Li$_{2}$Ga$_{2}$TaVS$_{8}$ (C2/m, monoclinic) by DFT (PBE) -> density of states within about 0.4 eV of the Fermi energy 0.279 states/eV per atom, degree of spin polarisation around E$_{F}$ 68.48 %, max. atomic spin moment m$_{s}$ 1.562 μB
ordered In$_{0.5}$Ga$_{0.5}$S (P-6m2, hexagonal), neutral In-on-Ga antisite defect, 32-atom cell by HSE06@PBE -> theoretical largest eigenvalue gap in the neighborhood of the Fermi level 1.825 eV, theoretical gap between the highest occupied and lowest unoccupied levels 1.825 eV